Mo substituting for Nb in Nb3Te4 in P63/m (1 in 12) was studied in r²SCAN+D3(BJ) (remark: doubtful: it includes the strain energy of another functional's geometry), where its substitution energy equals 0.8 eV.